Relaxed structures from a DFT study of a neutral S atom on Si's site in H-covered Si(001)-2×1, strained by −3.0% in its plane

They can include metastable forms, forms that only their symmetry keeps from distorting, and reference structures, such as a clean host or a free molecule. Many lattices were held, and may come from another functional. Learned potentials proposed many of the starting structures, and made any amorphous part.

A slab (48 H, 1 S and 223 Si atoms), relaxed in r2SCAN+rVV10 with the first 64 atoms held:
272
Lattice="14.9135 0 0 0 14.9135 0 0 0 32.5" pbc="T T F"
H 1.111 1.864 6
H 2.618 1.864 6
H 4.839 1.864 6
H 6.346 1.864 6
H 8.568 1.864 6
H 10.074 1.864 6
H 12.296 1.864 6
H 13.803 1.864 6
H 1.111 5.593 6
H 2.618 5.593 6
H 4.839 5.593 6
H 6.346 5.593 6
H 8.568 5.593 6
H 10.074 5.593 6
H 12.296 5.593 6
H 13.803 5.593 6
H 1.111 9.321 6
H 2.618 9.321 6
H 4.839 9.321 6
H 6.346 9.321 6
H 8.568 9.321 6
H 10.074 9.321 6
H 12.296 9.321 6
H 13.803 9.321 6
H 1.111 13.049 6
H 2.618 13.049 6
H 4.839 13.049 6
H 6.346 13.049 6
H 8.568 13.049 6
H 10.074 13.049 6
H 12.296 13.049 6
H 13.803 13.049 6
Si 0 1.864 6.993
Si 3.728 1.864 6.993
Si 7.457 1.864 6.993
Si 11.185 1.864 6.993
Si 0 5.593 6.993
Si 3.728 5.593 6.993
Si 7.457 5.593 6.993
Si 11.185 5.593 6.993
Si 0 9.321 6.993
Si 3.728 9.321 6.993
Si 7.457 9.321 6.993
Si 11.185 9.321 6.993
Si 0 13.049 6.993
Si 3.728 13.049 6.993
Si 7.457 13.049 6.993
Si 11.185 13.049 6.993
Si 0 0 8.38
Si 3.728 0 8.38
Si 7.457 0 8.38
Si 11.185 0 8.38
Si 0 3.728 8.38
Si 3.728 3.728 8.38
Si 7.457 3.728 8.38
Si 11.185 3.728 8.38
Si 0 7.457 8.38
Si 3.728 7.457 8.38
Si 7.457 7.457 8.38
Si 11.185 7.457 8.38
Si 0 11.185 8.38
Si 3.728 11.185 8.38
Si 7.457 11.185 8.38
Si 11.185 11.185 8.38
Si 1.863 3.727 9.762
Si 5.592 3.727 9.768
Si 9.322 3.727 9.763
Si 13.049 3.726 9.769
Si 1.864 7.459 9.762
Si 5.592 7.458 9.768
Si 9.323 7.459 9.763
Si 13.049 7.46 9.768
Si 1.863 11.189 9.764
Si 5.592 11.188 9.769
Si 9.322 11.189 9.764
Si 13.049 11.192 9.767
Si 1.864 14.91 9.764
Si 5.592 14.911 9.768
Si 9.323 14.91 9.764
Si 13.049 14.907 9.767
Si 1.862 1.861 11.146
Si 9.324 1.861 11.146
Si 1.86 5.593 11.143
Si 9.325 5.593 11.143
Si 1.862 9.325 11.146
Si 9.324 9.325 11.146
Si 5.592 1.861 11.155
Si 13.048 1.855 11.152
Si 5.592 5.593 11.155
Si 13.048 5.594 11.152
Si 5.592 9.324 11.155
Si 13.049 9.331 11.152
Si 1.86 13.05 11.156
Si 5.592 13.05 11.163
Si 9.326 13.05 11.156
Si 13.049 13.05 11.166
Si 0.001 1.855 12.535
Si 3.721 1.86 12.536
Si 7.464 1.86 12.534
Si 11.183 1.854 12.537
Si 0.002 5.594 12.535
Si 3.718 5.594 12.533
Si 7.466 5.594 12.531
Si 11.182 5.595 12.537
Si 0.002 9.332 12.536
Si 3.721 9.328 12.535
Si 7.463 9.326 12.534
Si 11.184 9.334 12.537
Si 3.72 13.05 12.546
Si 7.465 13.051 12.545
Si 0.002 13.05 12.555
Si 11.183 13.051 12.556
Si 0.007 0.003 13.944
Si 3.716 0.003 13.933
Si 7.468 0.002 13.933
Si 11.176 0.003 13.946
Si 3.713 3.727 13.915
Si 7.47 3.727 13.913
Si 11.186 3.721 13.913
Si 14.91 3.721 13.912
Si 3.712 7.462 13.915
Si 7.47 7.46 13.916
Si 11.186 7.468 13.914
Si 14.911 7.466 13.914
Si 0.009 11.184 13.944
Si 3.716 11.185 13.933
Si 7.468 11.185 13.931
Si 11.177 11.185 13.946
Si 1.866 0.002 15.349
Si 5.592 0.001 15.299
Si 13.049 0.014 15.322
Si 1.849 3.717 15.309
Si 5.592 3.73 15.272
Si 9.333 3.716 15.308
Si 13.048 3.728 15.299
Si 1.85 7.473 15.311
Si 5.591 7.458 15.273
Si 9.334 7.473 15.311
Si 13.049 7.46 15.3
Si 5.592 11.187 15.298
Si 9.316 11.186 15.349
Si 13.05 11.174 15.321
Si 9.317 0.001 15.351
Si 1.867 11.188 15.35
Si 5.591 5.594 16.645
Si 1.86 1.876 16.735
Si 5.592 1.876 16.664
Si 9.322 1.875 16.735
Si 13.048 1.885 16.709
Si 1.82 5.595 16.669
Si 9.363 5.594 16.669
Si 13.048 5.594 16.679
Si 1.862 9.315 16.737
Si 5.592 9.313 16.665
Si 9.323 9.314 16.737
Si 13.05 9.304 16.709
Si 5.593 13.051 16.682
Si 13.05 13.05 16.686
Si 9.305 13.049 16.75
Si 1.881 13.052 16.75
Si 3.704 5.594 17.994
Si 7.479 5.595 17.994
Si 3.762 1.882 18.083
Si 7.422 1.882 18.083
Si 11.2 1.886 18.12
Si 14.895 1.886 18.12
Si 11.211 5.594 18.09
Si 14.884 5.594 18.089
Si 3.763 9.308 18.086
Si 7.421 9.308 18.086
Si 11.202 9.302 18.12
Si 14.897 9.303 18.121
Si 14.893 13.05 18.094
Si 3.777 13.052 18.122
Si 7.409 13.051 18.122
Si 11.206 13.051 18.094
Si 3.768 3.782 19.428
Si 7.412 3.782 19.427
Si 3.772 7.406 19.427
Si 7.414 7.407 19.429
Si 3.787 0.033 19.486
Si 7.396 0.032 19.485
Si 11.221 0.002 19.482
Si 14.876 0.001 19.481
Si 11.199 3.759 19.516
Si 14.896 3.758 19.515
Si 11.201 7.43 19.516
Si 14.897 7.429 19.515
Si 3.79 11.158 19.486
Si 7.396 11.158 19.487
Si 11.222 11.187 19.482
Si 14.879 11.187 19.483
Si 1.874 0.018 20.781
Si 9.309 0.018 20.781
Si 1.913 3.777 20.816
Si 9.268 3.776 20.815
Si 5.59 4.215 20.814
Si 5.592 6.974 20.817
Si 1.915 7.413 20.815
Si 9.27 7.413 20.815
Si 1.877 11.174 20.781
Si 9.31 11.172 20.781
Si 13.05 11.207 20.942
Si 13.049 14.896 20.942
Si 5.592 0.153 20.975
Si 13.048 3.735 20.954
Si 13.05 7.454 20.956
Si 5.593 11.04 20.977
Si 1.874 1.892 22.134
Si 9.309 1.892 22.134
Si 1.875 9.299 22.133
Si 9.311 9.298 22.135
Si 1.876 13.053 22.119
Si 9.309 13.052 22.118
Si 13.049 1.846 22.343
Si 5.592 2.217 22.309
Si 2.018 5.596 22.269
Si 9.167 5.595 22.268
Si 5.592 8.975 22.31
Si 13.049 9.345 22.343
Si 5.592 13.054 22.301
Si 13.049 5.594 22.377
Si 13.049 13.051 22.392
S 5.593 5.61 23.456
Si 0.083 1.855 23.62
Si 11.101 1.856 23.618
Si 3.651 1.959 23.633
Si 7.532 1.958 23.634
Si 3.651 9.234 23.634
Si 7.533 9.232 23.635
Si 0.084 9.337 23.618
Si 11.102 9.337 23.62
Si 0.12 13.053 23.647
Si 3.667 13.054 23.603
Si 7.518 13.052 23.601
Si 11.064 13.052 23.646
Si 0.113 5.595 23.665
Si 11.071 5.596 23.665
Si 3.545 5.597 24.147
Si 7.642 5.596 24.147
Si 3.133 0.029 24.845
Si 8.051 0.027 24.845
Si 3.133 11.165 24.845
Si 8.05 11.163 24.845
Si 0.731 0.013 24.886
Si 10.453 0.013 24.883
Si 0.543 3.697 24.948
Si 10.643 3.697 24.948
Si 0.54 7.496 24.947
Si 10.646 7.495 24.948
Si 0.731 11.179 24.884
Si 10.453 11.18 24.885
Si 2.91 3.606 25.125
Si 8.275 3.604 25.125
Si 2.907 7.587 25.126
Si 8.278 7.587 25.127
H 3.709 0.03 26.222
H 7.477 0.026 26.222
H 3.708 11.164 26.223
H 7.475 11.164 26.222
H 0.184 0.026 26.274
H 11.001 0.027 26.271
H 11.328 3.677 26.273
H 14.773 3.678 26.274
H 11.332 7.513 26.272
H 14.767 7.515 26.271
H 0.183 11.164 26.272
H 11 11.166 26.273
H 3.417 3.425 26.516
H 7.769 3.425 26.516
H 3.413 7.767 26.517
H 7.772 7.765 26.518

A slab (48 H, 1 S and 223 Si atoms), relaxed in r2SCAN+rVV10 with the first 64 atoms held:
272
Lattice="14.9135 0 0 0 14.9135 0 0 0 32.5" pbc="T T F"
H 1.111 1.864 6
H 2.618 1.864 6
H 4.839 1.864 6
H 6.346 1.864 6
H 8.568 1.864 6
H 10.074 1.864 6
H 12.296 1.864 6
H 13.803 1.864 6
H 1.111 5.593 6
H 2.618 5.593 6
H 4.839 5.593 6
H 6.346 5.593 6
H 8.568 5.593 6
H 10.074 5.593 6
H 12.296 5.593 6
H 13.803 5.593 6
H 1.111 9.321 6
H 2.618 9.321 6
H 4.839 9.321 6
H 6.346 9.321 6
H 8.568 9.321 6
H 10.074 9.321 6
H 12.296 9.321 6
H 13.803 9.321 6
H 1.111 13.049 6
H 2.618 13.049 6
H 4.839 13.049 6
H 6.346 13.049 6
H 8.568 13.049 6
H 10.074 13.049 6
H 12.296 13.049 6
H 13.803 13.049 6
Si 0 1.864 6.993
Si 3.728 1.864 6.993
Si 7.457 1.864 6.993
Si 11.185 1.864 6.993
Si 0 5.593 6.993
Si 3.728 5.593 6.993
Si 7.457 5.593 6.993
Si 11.185 5.593 6.993
Si 0 9.321 6.993
Si 3.728 9.321 6.993
Si 7.457 9.321 6.993
Si 11.185 9.321 6.993
Si 0 13.049 6.993
Si 3.728 13.049 6.993
Si 7.457 13.049 6.993
Si 11.185 13.049 6.993
Si 0 0 8.38
Si 3.728 0 8.38
Si 7.457 0 8.38
Si 11.185 0 8.38
Si 0 3.728 8.38
Si 3.728 3.728 8.38
Si 7.457 3.728 8.38
Si 11.185 3.728 8.38
Si 0 7.457 8.38
Si 3.728 7.457 8.38
Si 7.457 7.457 8.38
Si 11.185 7.457 8.38
Si 0 11.185 8.38
Si 3.728 11.185 8.38
Si 7.457 11.185 8.38
Si 11.185 11.185 8.38
Si 5.593 0 9.769
Si 9.322 0 9.762
Si 13.047 0 9.767
Si 1.864 3.728 9.764
Si 5.593 3.728 9.769
Si 9.321 3.728 9.762
Si 13.049 3.727 9.769
Si 1.865 7.458 9.763
Si 5.593 7.458 9.769
Si 9.322 7.457 9.762
Si 13.048 7.458 9.769
Si 1.864 11.187 9.765
Si 5.593 11.186 9.769
Si 9.321 11.185 9.762
Si 13.048 11.186 9.768
Si 1.865 14.911 9.765
Si 1.864 1.863 11.148
Si 9.322 1.864 11.146
Si 1.862 5.593 11.147
Si 9.322 5.593 11.145
Si 1.864 9.322 11.148
Si 9.323 9.322 11.145
Si 9.321 13.05 11.145
Si 5.595 1.864 11.158
Si 13.048 1.862 11.158
Si 5.593 5.593 11.157
Si 13.046 5.593 11.156
Si 5.596 9.322 11.158
Si 13.048 9.323 11.158
Si 1.861 13.049 11.154
Si 5.594 13.05 11.159
Si 13.04 13.05 11.156
Si 0.004 1.861 12.539
Si 3.724 1.862 12.538
Si 7.467 1.862 12.54
Si 11.178 1.864 12.54
Si 0.001 5.594 12.537
Si 3.722 5.594 12.537
Si 7.465 5.594 12.537
Si 11.177 5.594 12.541
Si 0.004 9.324 12.539
Si 3.725 9.323 12.538
Si 7.468 9.323 12.539
Si 11.179 9.323 12.541
Si 3.725 13.049 12.543
Si 7.466 13.05 12.54
Si 11.173 13.051 12.544
Si 14.906 13.05 12.538
Si 3.723 0 13.929
Si 7.473 0 13.93
Si 11.167 0.002 13.931
Si -0.001 3.728 13.922
Si 3.717 3.728 13.921
Si 7.473 3.729 13.924
Si 11.172 3.729 13.926
Si 0.001 7.459 13.924
Si 3.718 7.459 13.923
Si 7.473 7.458 13.926
Si 11.173 7.459 13.927
Si 3.723 11.183 13.929
Si 7.476 11.186 13.928
Si 11.169 11.186 13.931
Si 14.912 11.189 13.928
Si 14.911 14.911 13.93
Si 5.601 -0.001 15.297
Si 13.035 0.007 15.304
Si 1.857 3.725 15.319
Si 5.595 3.727 15.284
Si 9.322 3.73 15.339
Si 13.041 3.73 15.298
Si 1.858 7.463 15.321
Si 5.595 7.46 15.286
Si 9.324 7.46 15.34
Si 13.042 7.459 15.299
Si 1.86 11.199 15.323
Si 5.603 11.187 15.295
Si 13.037 11.182 15.303
Si 1.86 14.901 15.323
Si 9.32 0.005 15.351
Si 9.322 11.184 15.351
Si 1.84 1.853 16.703
Si 5.602 1.869 16.67
Si 9.319 1.874 16.748
Si 13.016 1.874 16.688
Si 1.845 5.593 16.704
Si 5.596 5.593 16.659
Si 9.333 5.595 16.733
Si 13.034 5.594 16.679
Si 1.842 9.335 16.706
Si 5.604 9.32 16.671
Si 9.321 9.317 16.748
Si 13.019 9.316 16.689
Si 1.89 13.05 16.737
Si 5.615 13.05 16.679
Si 9.338 13.052 16.744
Si 13.054 13.051 16.676
Si 3.741 1.833 18.042
Si 3.744 5.594 18.045
Si 3.744 9.356 18.043
Si 7.425 1.877 18.11
Si 11.194 1.891 18.136
Si 14.868 1.857 18.074
Si 7.431 5.592 18.076
Si 11.21 5.594 18.117
Si 14.876 5.593 18.079
Si 7.427 9.311 18.111
Si 11.196 9.298 18.136
Si 14.87 9.332 18.076
Si 3.791 13.05 18.105
Si 7.447 13.049 18.102
Si 14.902 13.05 18.076
Si 11.232 13.051 18.108
Si 3.706 3.706 19.394
Si 3.705 7.483 19.393
Si 3.809 0.012 19.485
Si 7.446 0.006 19.486
Si 11.249 0.007 19.496
Si 14.828 3.721 19.454
Si 7.438 3.758 19.495
Si 11.175 3.76 19.545
Si 7.439 7.428 19.495
Si 11.175 7.429 19.545
Si 14.829 7.467 19.454
Si 3.81 11.177 19.486
Si 7.446 11.18 19.488
Si 11.25 11.183 19.495
Si 14.889 11.192 19.466
Si 14.888 14.908 19.465
Si 1.831 3.704 20.73
Si 1.831 7.486 20.73
Si 9.347 0.017 20.802
Si 5.519 3.686 20.823
Si 5.518 7.504 20.82
Si 1.888 11.194 20.764
Si 9.348 11.172 20.802
Si 1.888 14.911 20.763
Si 9.279 3.809 20.906
Si 9.28 7.379 20.907
Si 5.638 0.044 20.962
Si 13.086 -0.001 20.951
Si 13.039 3.737 20.961
Si 13.04 7.455 20.963
Si 5.638 11.147 20.963
Si 13.087 11.192 20.95
Si 1.824 5.595 22.031
S 5.431 5.596 22.032
Si 1.9 1.861 22.115
Si 1.9 9.33 22.115
Si 1.892 13.053 22.128
Si 9.347 13.051 22.139
Si 9.359 1.882 22.166
Si 9.359 9.307 22.166
Si 5.681 1.933 22.409
Si 13.099 1.863 22.365
Si 9.128 5.593 22.417
Si 13.028 5.596 22.386
Si 5.68 9.257 22.407
Si 13.099 9.332 22.366
Si 5.634 13.053 22.364
Si 13.077 13.052 22.374
Si 3.637 5.598 23.45
Si 0.149 1.875 23.644
Si 3.69 1.852 23.607
Si 0.116 5.596 23.608
Si 0.15 9.318 23.645
Si 3.69 9.341 23.607
Si 0.127 13.054 23.646
Si 3.673 13.054 23.63
Si 11.119 13.052 23.648
Si 7.639 1.938 23.726
Si 11.161 1.862 23.65
Si 11.089 5.594 23.703
Si 7.637 9.247 23.724
Si 11.16 9.329 23.651
Si 7.582 13.051 23.652
Si 7.445 5.592 24.144
Si 3.186 3.761 24.804
Si 3.184 7.434 24.804
Si 0.715 0.007 24.905
Si 3.107 0.005 24.898
Si 8.154 0.006 24.911
Si 10.548 0.003 24.909
Si 0.78 3.758 24.864
Si 0.778 7.434 24.864
Si 0.717 11.187 24.905
Si 3.109 11.188 24.897
Si 8.152 11.181 24.909
Si 10.547 11.188 24.908
Si 10.688 3.692 24.984
Si 10.686 7.497 24.983
Si 8.317 3.696 25.138
Si 8.315 7.49 25.136
H 3.811 3.869 26.151
H 3.81 7.323 26.152
H 0.147 0.014 26.284
H 3.702 0.016 26.265
H 11.398 3.665 26.296
H 0.273 3.78 26.267
H 0.271 7.412 26.266
H 11.394 7.525 26.296
H 0.15 11.181 26.284
H 3.704 11.177 26.264
H 7.587 11.204 26.289
H 11.125 11.198 26.284
H 7.59 14.897 26.292
H 11.128 14.906 26.284
H 7.83 3.42 26.522
H 7.828 7.766 26.52

A slab (48 H, 1 S and 223 Si atoms), relaxed in r2SCAN+rVV10 with the first 64 atoms held:
272
Lattice="14.9135 0 0 0 14.9135 0 0 0 32.5" pbc="T T F"
H 1.111 1.864 6
H 2.618 1.864 6
H 4.839 1.864 6
H 6.346 1.864 6
H 8.568 1.864 6
H 10.074 1.864 6
H 12.296 1.864 6
H 13.803 1.864 6
H 1.111 5.593 6
H 2.618 5.593 6
H 4.839 5.593 6
H 6.346 5.593 6
H 8.568 5.593 6
H 10.074 5.593 6
H 12.296 5.593 6
H 13.803 5.593 6
H 1.111 9.321 6
H 2.618 9.321 6
H 4.839 9.321 6
H 6.346 9.321 6
H 8.568 9.321 6
H 10.074 9.321 6
H 12.296 9.321 6
H 13.803 9.321 6
H 1.111 13.049 6
H 2.618 13.049 6
H 4.839 13.049 6
H 6.346 13.049 6
H 8.568 13.049 6
H 10.074 13.049 6
H 12.296 13.049 6
H 13.803 13.049 6
Si 0 1.864 6.993
Si 3.728 1.864 6.993
Si 7.457 1.864 6.993
Si 11.185 1.864 6.993
Si 0 5.593 6.993
Si 3.728 5.593 6.993
Si 7.457 5.593 6.993
Si 11.185 5.593 6.993
Si 0 9.321 6.993
Si 3.728 9.321 6.993
Si 7.457 9.321 6.993
Si 11.185 9.321 6.993
Si 0 13.049 6.993
Si 3.728 13.049 6.993
Si 7.457 13.049 6.993
Si 11.185 13.049 6.993
Si 0 0 8.38
Si 3.728 0 8.38
Si 7.457 0 8.38
Si 11.185 0 8.38
Si 0 3.728 8.38
Si 3.728 3.728 8.38
Si 7.457 3.728 8.38
Si 11.185 3.728 8.38
Si 0 7.457 8.38
Si 3.728 7.457 8.38
Si 7.457 7.457 8.38
Si 11.185 7.457 8.38
Si 0 11.185 8.38
Si 3.728 11.185 8.38
Si 7.457 11.185 8.38
Si 11.185 11.185 8.38
Si 1.865 0 9.761
Si 5.592 0 9.768
Si 9.322 0 9.762
Si 13.048 0.001 9.768
Si 1.864 3.728 9.763
Si 5.592 3.728 9.769
Si 9.321 3.728 9.762
Si 13.049 3.728 9.768
Si 1.865 7.458 9.762
Si 5.591 7.457 9.768
Si 9.322 7.457 9.762
Si 13.048 7.458 9.768
Si 1.864 11.186 9.761
Si 5.593 11.185 9.768
Si 9.321 11.186 9.763
Si 13.049 11.186 9.769
Si 1.864 1.863 11.146
Si 9.321 1.864 11.146
Si 1.864 5.593 11.145
Si 9.321 5.593 11.146
Si 1.864 9.323 11.145
Si 9.321 9.321 11.146
Si 9.321 13.05 11.147
Si 1.865 13.05 11.143
Si 5.592 1.864 11.158
Si 13.048 1.864 11.158
Si 5.59 5.593 11.156
Si 13.049 5.592 11.156
Si 5.591 9.321 11.158
Si 13.048 9.322 11.157
Si 5.593 13.049 11.157
Si 13.047 13.051 11.157
Si 0.006 1.862 12.538
Si 3.722 1.862 12.54
Si 7.463 1.863 12.539
Si 11.177 1.864 12.54
Si 0.006 5.593 12.537
Si 3.721 5.593 12.539
Si 7.461 5.594 12.536
Si 11.179 5.593 12.539
Si 0.005 9.323 12.538
Si 3.72 9.323 12.538
Si 7.463 9.321 12.539
Si 11.177 9.321 12.54
Si 0.006 13.05 12.534
Si 7.464 13.05 12.54
Si 3.722 13.052 12.536
Si 11.177 13.051 12.541
Si 7.468 0 13.928
Si 11.172 0.002 13.929
Si 0.008 3.727 13.924
Si 3.713 3.727 13.924
Si 7.466 3.73 13.922
Si 11.17 3.73 13.926
Si 0.01 7.458 13.924
Si 3.716 7.459 13.925
Si 7.467 7.457 13.925
Si 11.173 7.456 13.925
Si 0.007 11.189 13.924
Si 3.716 11.189 13.923
Si 7.467 11.184 13.927
Si 11.17 11.186 13.927
Si 0.008 14.911 13.924
Si 3.719 14.912 13.928
Si 1.862 -0.001 15.329
Si 5.595 0.001 15.296
Si 9.32 0.002 15.34
Si 13.047 0 15.293
Si 1.861 3.728 15.331
Si 5.589 3.728 15.286
Si 9.317 3.731 15.333
Si 13.047 3.726 15.288
Si 1.862 7.458 15.331
Si 5.591 7.462 15.289
Si 9.32 7.456 15.333
Si 13.049 7.459 15.288
Si 1.862 11.188 15.327
Si 5.59 11.188 15.29
Si 9.318 11.184 15.339
Si 13.046 11.187 15.292
Si 1.862 1.862 16.723
Si 5.596 1.87 16.672
Si 9.319 1.87 16.734
Si 13.045 1.865 16.67
Si 1.862 5.593 16.723
Si 5.586 5.595 16.661
Si 9.318 5.593 16.732
Si 13.051 5.591 16.662
Si 1.862 9.326 16.721
Si 5.592 9.324 16.669
Si 9.319 9.317 16.733
Si 13.044 9.32 16.669
Si 1.862 13.05 16.724
Si 5.593 13.05 16.673
Si 9.319 13.049 16.736
Si 13.045 13.05 16.673
Si 3.757 1.863 18.081
Si 7.432 1.871 18.101
Si 11.209 1.866 18.095
Si 14.883 1.86 18.081
Si 3.757 5.595 18.083
Si 7.416 5.593 18.081
Si 11.221 5.594 18.082
Si 14.881 5.591 18.083
Si 3.754 9.327 18.081
Si 7.428 9.323 18.093
Si 11.208 9.32 18.097
Si 14.881 9.324 18.081
Si 7.424 13.05 18.096
Si 14.881 13.048 18.084
Si 3.756 13.052 18.084
Si 11.213 13.05 18.096
Si 3.772 0.002 19.474
Si 7.412 0.005 19.484
Si 11.231 0.004 19.484
Si 3.77 3.729 19.466
Si 7.403 3.745 19.481
Si 11.247 3.742 19.473
Si 14.874 3.724 19.465
Si 7.391 7.447 19.469
Si 11.239 7.446 19.476
Si 3.766 7.462 19.466
Si 14.869 7.459 19.466
Si 3.772 11.189 19.472
Si 7.41 11.183 19.483
Si 11.228 11.183 19.484
Si 14.868 11.185 19.473
Si 14.868 14.912 19.472
Si 9.33 3.653 20.724
Si 9.311 7.54 20.713
Si 1.862 0 20.774
Si 9.321 0.01 20.783
Si 1.865 3.728 20.772
Si 1.86 7.459 20.772
Si 1.863 11.187 20.773
Si 9.318 11.178 20.782
Si 5.584 3.72 20.94
Si 13.059 3.72 20.937
Si 5.582 7.465 20.936
Si 13.056 7.467 20.939
Si 5.587 11.192 20.948
Si 13.052 11.19 20.948
Si 5.589 14.911 20.949
Si 13.055 14.908 20.949
Si 1.864 1.864 22.129
Si 1.862 5.593 22.126
Si 1.863 9.323 22.128
Si 1.862 13.05 22.133
Si 9.319 13.051 22.144
Si 9.326 1.866 22.161
S 9.319 5.591 22.154
Si 9.314 9.32 22.157
Si 5.608 5.595 22.332
Si 13.033 5.591 22.331
Si 5.586 1.862 22.365
Si 13.059 1.861 22.363
Si 5.583 9.325 22.361
Si 13.056 9.325 22.364
Si 13.053 13.048 22.374
Si 5.588 13.051 22.374
Si 0.097 1.865 23.645
Si 3.631 1.863 23.644
Si 7.541 1.851 23.648
Si 0.074 5.595 23.643
Si 3.652 5.593 23.64
Si 0.096 9.324 23.644
Si 3.63 9.322 23.641
Si 7.533 9.34 23.648
Si 11.1 9.334 23.642
Si 11.095 13.045 23.649
Si 0.095 13.051 23.65
Si 3.631 13.05 23.646
Si 11.109 1.844 23.65
Si 7.52 5.595 23.68
Si 11.119 5.583 23.674
Si 7.545 13.055 23.652
Si 0.668 0.003 24.914
Si 3.059 0.001 24.911
Si 0.665 3.734 24.904
Si 3.061 3.732 24.902
Si 8.143 3.71 24.884
Si 10.513 3.702 24.889
Si 0.667 7.456 24.905
Si 3.062 7.454 24.903
Si 8.132 7.482 24.886
Si 10.501 7.473 24.877
Si 0.67 11.186 24.912
Si 3.062 11.184 24.909
Si 8.122 11.193 24.919
Si 10.512 11.186 24.916
Si 8.13 14.912 24.921
Si 10.521 14.904 24.92
H 11.095 7.383 26.243
H 0.086 0.009 26.288
H 3.643 0.004 26.284
H 7.548 0.015 26.295
H 0.092 3.736 26.282
H 3.636 3.732 26.279
H 7.552 3.796 26.252
H 11.105 3.788 26.257
H 7.546 7.399 26.256
H 0.094 7.457 26.282
H 3.639 7.452 26.279
H 0.089 11.181 26.286
H 3.646 11.178 26.282
H 7.542 11.184 26.294
H 11.096 11.169 26.289
H 11.103 14.911 26.294
